trigonal Al3NP2 (P3m1) by PET-OMat-S (machine-learned potential) → lowest zone-center optical phonon frequency (negative if imaginary) 90.24 cm^-1
cubic MnTiLa2O6 (Fm-3m) by MACE-MPA-0 (machine-learned potential) → lowest zone-center optical phonon frequency (negative if imaginary) -248.4 cm^-1
Al4SbAs3 (P-43m) by LDA+SOC → lowest zone-center optical phonon frequency (negative if imaginary) 80.09 cm^-1
CdZnO2 (P3m1) by PET-MAD-S 1.6 (machine-learned potential) → lowest zone-center optical phonon frequency (negative if imaginary) 66.53 cm^-1
monoclinic zinc metasilicate (C2/m), +3% uniaxial strain along [010], other dimensions held by rigid-ion Morse (force field) (remark: doubtful: it relaxed to a cell whose proportions differ from the given one's by over 8%) → lowest zone-center optical phonon frequency (negative if imaginary) 106.0 cm^-1
Pb3CdSnS5 (I4mm) by PET-OMAD-S (machine-learned potential) → lowest zone-center optical phonon frequency (negative if imaginary) -59.86 cm^-1
hexagonal BiInCo3Ag (P-6m2) by PET-OMat-S (machine-learned potential) → lowest zone-center optical phonon frequency (negative if imaginary) -40.15 cm^-1
orthorhombic GeSiO4 (Cmmm) by LDA → lowest zone-center optical phonon frequency (negative if imaginary) 175.6 cm^-1